Computed values

With r2SCAN+rVV10 with HSE06 band edges, we obtain for P-1 Ca2V2O7(001) on P-4m2 Ga2AsP(100) [zincblende (110)] a valence band offset E<sub>v</sub>(Ca<sub>2</sub>V<sub>2</sub>O<sub>7</sub>) − E<sub>v</sub>(Ga<sub>2</sub>AsP) of -3.71 eV and a conduction band offset E<sub>c</sub>(Ca<sub>2</sub>V<sub>2</sub>O<sub>7</sub>) − E<sub>c</sub>(Ga<sub>2</sub>AsP) of -0.965 eV.
With r2SCAN+rVV10, we obtain for the interface between Ag (001) and SnO<sub>2</sub> (101) (remark: this method failed a lab check: a work of adhesion's change between two substrates) an interface separation energy of 1.37 J m-2, an effective work of adhesion min(W<sub>sep</sub>, 2γ_metal) of 1.37 J m-2 and a contact angle of 86.5 °.
With r2SCAN+rVV10, we obtain for P4<sub>2</sub>/mnm MgSb<sub>2</sub>O<sub>6</sub> (100) on a P4mm BaTiO<sub>3</sub> (100) substrate, lattice match 2 a work of separation per unit area of 1.32 J m-2, a d<sub>min</sub> (film–substrate) of 1.91 Å and an interface dipole (ID) of 1.15 eV.
With HSE06+SOC, we obtain for the CdTe/Zn<sub>x</sub>Mg<sub>1−x</sub>Te (x = 0.375) interface, (001) orientation, at the in-plane lattice constant of CdTe a conduction band offset E<sub>c</sub>(Zn<sub>0.375</sub>Mg<sub>0.625</sub>Te) − E<sub>c</sub>(CdTe) of 0.671 eV, a valence band offset E<sub>v</sub>(CdTe) − E<sub>v</sub>(Zn<sub>0.375</sub>Mg<sub>0.625</sub>Te) of 0.310 eV, a calculated bandgap of CdTe of 1.27 eV and a calculated bandgap of Zn<sub>0.375</sub>Mg<sub>0.625</sub>Te of 2.25 eV.
With r2SCAN+rVV10 with HSE06 band edges, we obtain for P21/c Ba3As14(010) on Pna21 MgGeN2(100) a valence band offset E<sub>v</sub>(Ba<sub>3</sub>As<sub>14</sub>) − E<sub>v</sub>(MgGeN<sub>2</sub>) of 1.46 eV and a conduction band offset E<sub>c</sub>(Ba<sub>3</sub>As<sub>14</sub>) − E<sub>c</sub>(MgGeN<sub>2</sub>) of -0.952 eV.
Calculations on the Fm-3m Pt (100)/Fd-3m MgSc<sub>2</sub>S<sub>4</sub> (100) contact, lattice match 2 with r2SCAN+rVV10 with HSE06 band edges (remark: this method failed a lab check: a barrier's change between two metals on one substrate) yield an n-type Schottky barrier of 0.446 eV and a p-type Schottky barrier of 2.16 eV.
Calculations on the Sn<sub>3</sub>Ru/a-ZrO<sub>2</sub> interface with r²SCAN (remark: a learned potential made the glass) yield a metal work function after separation from the dielectric of 4.32 eV and a work of separation W<sub>sep</sub> without relaxation of 0.371 J m-2.
Calculations on P4/nmm Ba<sub>2</sub>OTe (001) on a F-43m InP (110) substrate with r2SCAN+rVV10 yield a work of separation per unit area of 0.362 J m-2, a d<sub>min</sub> (film–substrate) of 2.98 Å and an interface dipole (ID) of -1.36 eV.
Calculations on monolayer ZrS3 on Ir(111) with r2SCAN+rVV10 with HSE06 band edges (remark: the sheet didn't stay whole; this method failed a lab check: a barrier's change between two contacts, against spectra) yield an n-type Schottky barrier of 0.287 eV and a p-type Schottky barrier of 1.74 eV.
With r2SCAN+rVV10, we obtain for YOBr on In2Se3-tet an interfacial binding energy (E<sub>b</sub>) of 10.7 meV/Å^2, an interlayer distance d of 3.51 Å and an interfacial dipole shift of -0.0614 eV.
Calculations on the interface between Ni (001) and PbWO<sub>4</sub> (101) with r2SCAN+rVV10 with HSE06 band edges yield an n-type Schottky barrier of 1.78 eV.
Calculations on P6<sub>3</sub>/mmc Mg (0001) on a P-3m1 SrZn<sub>2</sub>P<sub>2</sub> (0001) substrate with r2SCAN+rVV10 yield a d<sub>min</sub> (film–substrate) of 2.68 Å and an interface dipole (ID) of -0.537 eV.
Calculations on CsSO<sub>3</sub>F [P2<sub>1</sub>/c] with an optimally tuned hybrid (PBE-based, with a spin-orbit correction) yield an offset of the lowest direct gap above the band gap, calculated with the optimally tuned hybrid of 0.00 eV.
With r²SCAN, we obtain for the Sb/In<sub>2</sub>AsP (110) interface an interfacial energy of 0.562 J m-2.
With r2SCAN+rVV10, we obtain for Fm-3m Rh<sub>2</sub>P (100) on a Fm-3m Cu (100) substrate, lattice match 3 a work of separation per unit area of 4.09 J m-2, a d<sub>min</sub> (film–substrate) of 2.53 Å and a contact potential of 0.0205 eV.
Calculations on Fm-3m Au(100) on Fm-3m SrTe(100), fit 2 with r2SCAN+rVV10 with HSE06 band edges (remark: this method failed a lab check: a barrier's change between two metals on one substrate) yield an n-type Schottky barrier of 0.785 eV and a p-type Schottky barrier of 1.41 eV.
With r2SCAN+rVV10, we obtain for P-6m2 WN (10-12) on an I-4 ZnIn<sub>2</sub>Se<sub>4</sub> (100) substrate, lattice match 2 (remark: this method failed a lab check: work of separation) a work of separation per unit area of 2.11 J m-2.
With dielectric-dependent PBE0, we obtain for amorphous Si0.7Be0.3O1.7 on GaN (remark: a learned potential made the glass) a calculated insulator bandgap E<sub>g</sub> of 9.05 eV.
With r2SCAN+rVV10 with HSE06 band edges, we obtain for the I4/mcm W<sub>5</sub>Si<sub>3</sub> (110)/F-43m CdSe (110) contact (remark: this method failed a lab check: a barrier's change between two metals on one substrate) an n-type Schottky barrier of -0.300 eV and a p-type Schottky barrier of 1.69 eV.
With r2SCAN+rVV10 with HSE06 band edges, we obtain for F-43m BeSe (110) on a Pna2<sub>1</sub> CdP<sub>2</sub> (110) substrate, lattice match 2 a valence band offset E<sub>v</sub>(BeSe) − E<sub>v</sub>(CdP<sub>2</sub>) of -0.984 eV and a conduction band offset E<sub>c</sub>(BeSe) − E<sub>c</sub>(CdP<sub>2</sub>) of 0.234 eV.
Calculations on the 2D heterostructure InOBr/SnS with r2SCAN+rVV10 yield an interfacial binding energy (E<sub>b</sub>) of 11.9 meV/Å^2, an interlayer distance d of 3.46 Å and an interfacial dipole shift of 0.0394 eV.
Calculations on P-3m1 La<sub>2</sub>O<sub>3</sub> (0001) on a P4/nmm SrTiN<sub>2</sub> (001) substrate with r2SCAN+rVV10 yield a work of separation per unit area of 0.702 J m-2, a d<sub>min</sub> (film–substrate) of 2.47 Å and an interface dipole (ID) of 1.22 eV.
With HSE06+SOC, we obtain for the InAs/In<sub>0.8125</sub>Al<sub>0.1875</sub>As<sub>0.6875</sub>P<sub>0.3125</sub> interface, (001) orientation, at the in-plane lattice constant of InP a conduction band offset E<sub>c</sub>(In<sub>0.8125</sub>Al<sub>0.1875</sub>As<sub>0.6875</sub>P<sub>0.3125</sub>) − E<sub>c</sub>(InAs) of 0.413 eV, a valence band offset E<sub>v</sub>(InAs) − E<sub>v</sub>(In<sub>0.8125</sub>Al<sub>0.1875</sub>As<sub>0.6875</sub>P<sub>0.3125</sub>) of 0.310 eV, a calculated bandgap of InAs of 0.319 eV and a calculated bandgap of In<sub>0.8125</sub>Al<sub>0.1875</sub>As<sub>0.6875</sub>P<sub>0.3125</sub> of 1.04 eV.
Calculations on CdBeS2 [I-42d] with r²SCAN yield a density of 4.04 g/cm3, a decomposition energy (negative if stable) of 36 meV/atom and an E<sub>coh</sub> per atom of 3.67 eV/atom.